First-principles data

Calculations on ZnB4Pb (space group Pmmm) with DFT (PBE) (remark: doubtful: it includes the strain energy of another functional's geometry) yield a ΔHf of 0.63 eV atom⁻¹.
With r2SCAN meta-GGA, we obtain for Cs2AgTaS4 (space group Fddd) a ΔHf of -1.28 eV atom⁻¹.
With DFT (PBE), we obtain for NiSnSb (space group Pbca) a ΔHf of -0.17 eV atom⁻¹.
With DFT (PBE), we obtain for Tm2Ho3Fe2Cd4 (space group Pbam) a ΔHf of -0.16 eV atom⁻¹.
Calculations on CoNiGe (space group P3m1) with DFT (PBE) yield a ΔHf of -0.19 eV atom⁻¹.
Calculations on a sheet of YGe2SbS5 with r2SCAN meta-GGA yield a ΔHf of -0.77 eV atom⁻¹.
With PBE+U, we obtain for Dy4GdGa3 (space group I4/mcm) a ΔHf of -0.47 eV atom⁻¹.
With DFT-LDA, we obtain for La2ScIn9 (space group P-3m1) (remark: doubtful: it includes the strain energy of another functional's geometry) a ΔHf of -0.48 eV atom⁻¹.
With r2SCAN meta-GGA, we obtain for In2AlP2As (space group Imm2) a ΔHf of -0.48 eV atom⁻¹.
Calculations on PbZnSeTe (space group R3m) with DFT (PBE) yield a ΔHf of -0.40 eV atom⁻¹.
Calculations on CaNi2O4 (space group I41/a) with DFT (PBE) yield a ΔHf of -1.39 eV atom⁻¹.
Calculations on BaAl2TiO6 (space group P4/mmm) with vdW-DF-C09 yield a ΔHf of -2.92 eV atom⁻¹.
With DFT (PBEsol), we obtain for Nb3W3Co6Cu (space group Cm) a ΔHf of -0.10 eV atom⁻¹.
Calculations on RbAu2Br3 (space group Cmcm) with LAK (remark: doubtful: it includes the strain energy of another functional's geometry) yield a ΔHf of -0.87 eV atom⁻¹.
With SevenNet-0 (machine-learned potential), we obtain for PtPb2 (space group P31m) a ΔHf of -0.17 eV atom⁻¹.
With MACE-MPA-0 (machine-learned potential), we obtain for Bi4S3Te3 (space group Immm) a ΔHf of -0.04 eV atom⁻¹.
Calculations on NbW2Mo2Si10 (space group Fmmm) with DFT (PBE) (remark: doubtful: it includes the strain energy of another functional's geometry) yield a ΔHf of -0.39 eV atom⁻¹.
Calculations on Sn3Si5Ge8 (space group Cm) (Cm order with 50% unlike pairs) with PET-OMat-S (machine-learned potential) yield a ΔHf of 0.06 eV atom⁻¹.
Calculations on WMo3N4 (space group Fdd2) with MACE-MPA-0 (machine-learned potential) yield a ΔHf of -0.34 eV atom⁻¹.
With PET-MAD-S 1.6 (machine-learned potential), we obtain for rock-salt ScSe (space group Fm-3m) (remark: doubtful: it includes the strain energy of another functional's geometry) a ΔHf of -1.82 eV atom⁻¹.
With LAK, we obtain for BaSrTi2O6 (space group Fm-3m) (remark: doubtful: it includes the strain energy of another functional's geometry) a ΔHf of -3.47 eV atom⁻¹.
Calculations on BaGa2O4 (space group Cc) with MACE-MPA-0 (machine-learned potential) yield a ΔHf of -2.37 eV atom⁻¹.
With PET-OMat-S (machine-learned potential), we obtain for Sc4InBP6 (space group P3m1) a ΔHf of -0.54 eV atom⁻¹.
Calculations on WAs (space group P63mc) with r2SCAN meta-GGA yield a ΔHf of 0.50 eV atom⁻¹.
Calculations on Hf2SnSiO8 (space group I-4m2) with DFT (PBEsol) yield a ΔHf of -2.78 eV atom⁻¹.
With r2SCAN meta-GGA, we obtain for SbNbO4 (space group Cmmm) a ΔHf of -2.05 eV atom⁻¹.
Calculations on K5CsS6 (space group Amm2) with PET-OMAD-S (machine-learned potential) yield a ΔHf of -0.97 eV atom⁻¹.
Calculations on In2NP (space group Pmc21) with DFT (PBEsol) yield a ΔHf of -0.03 eV atom⁻¹.
Calculations on inverse perovskite Ca3SnO with r²SCAN+rVV10 yield a ΔHf of -1.85 eV atom⁻¹.
With DFT (PBE), we obtain for MoRu (space group P-6m2) a ΔHf of 0.07 eV atom⁻¹.
With SevenNet-l3i5+D3(BJ) (machine-learned potential), we obtain for LuScO2Br2 (space group P4mm) a ΔHf of -3.00 eV atom⁻¹.
Calculations on CdFeOTe (space group Cmmm) with DFT (PBEsol) yield a ΔHf of 0.08 eV atom⁻¹.